Computed values

With r2SCAN+rVV10, we obtain for HCl on the unpassivated, W-terminated (0001) surface of WC (coverage 1.14 per nm², intact) (remark: at best metastable, as a reacted form is lower in r2SCAN+rVV10) a shortest bond from adsorbate Cl to surface W of 2.69 Å and a largest change in Cl-H bond length on adsorption of 0.016 Å.